Computed values

DFT-r2SCAN run on PtAg4Zn5 (P4/mmm) finished: free-carrier plasma energy without interband screening = 8.09 eV, lowest of the three principal unscreened plasma energies = 7.90 eV, plasmonic FOM (−Re ε/Im ε) at 633 nm = 1.4, fraction of incident sunlight absorbed by an opaque specimen = 21 %, daylight transmission at 10 nm thickness = 35 %, hyperbolic bandwidth = 0.00 eV
r2SCAN+rVV10 run on LaSnSb2 (P4/nmm, tetragonal) finished: free-carrier plasma energy without interband screening = 4.98 eV, lowest of the three principal unscreened plasma energies = 2.94 eV, lowest-energy plasmon = 14.30 eV, plasmonic FOM (−Re ε/Im ε) at 633 nm = 0.28, fraction of incident sunlight absorbed by an opaque specimen = 35 %, daylight transmission at 10 nm thickness = 25 %